* InCr$_{2}$Cl$_{6}$ in No. 162, (11$\bar{2}$0)-oriented surface, 6.2 Å thick layer: HSE06 hybrid DFT magnetization M 0.78 Bohr magnetons per atom